First-principles data

hydroxylated α-cristobalite SiO2(101) (single silanols, 4.9 OH/nm²), band of the wag of CH2 bonded to C and O (mixed with the umbrella of CH3 bonded to C; 3 modes per cell) at the reacting site after the step O-H* + Hf(OEt)4 → O-Hf(OEt)3* + EtOH, slab model with a cell area of 1.6 nm² / PBEsol (remark: not checked against measurements; the product may have lower forms; rough, from few k-points) / infrared intensity (per cell, summed over both in-plane directions) 72 km/mol